[a mean-field microkinetic model on RPBE//rev-vdW-DF2 (worse than guessing on published processes)] thermal ALD of Ru on Ru(0001) from Ru(PhEt)(chd), then O2, then NH3, doses: 10 Pa for 2 s then 100 Pa for 10 s then 100 Pa for 10 s, with 5 s purges, PhEt: ethylbenzene, chd: 1,3-cyclohexadiene (remark: this model missed its lab check; the model has no sink for the precursor's carbon, so any that stays limits growth; no growth of Ru, with solid RuO2 favoured; that may be false, as this functional puts deposition too far uphill): net Ru growth per cycle (100 °C) = 0.00 atoms/nm², net Ru growth per cycle (200 °C) = 0.00 atoms/nm², net Ru growth per cycle (300 °C) = -0.0095 atoms/nm²